Calculated properties

compound & space group & functional & remark & heat of formation [eV per atom] \\
\hline
CuMgSe2 & P-6m2 & PBE+D3(BJ) & - & -0.44 \\
tetragonal SiHfCN & #123 & r²SCAN & doubtful: it includes the strain energy of another functional's geometry & -0.31 \\
monoclinic Rb$_2$KFeO$_3$ & #12 & PBE+U & - & -1.61 \\
orthorhombic TiMoAl$_4$ & #38 & PET-OMat-S (machine-learned potential) & - & -0.30 \\
CaCu5-type YCu5 & P6/mmm & RPBE & doubtful: it includes the strain energy of another functional's geometry & -0.18 \\
trigonal SrLa$_2$Hf$_3$O$_9$ & #164 & SevenNet-0 (machine-learned potential) & - & -3.25 \\
orthorhombic P$_2$Se$_5$ (diphosphorus pentaselenide) & #43 & PBEsol & - & 0.12 \\
hexagonal PbZnS$_2$ & #187 & LDA & - & -0.51 \\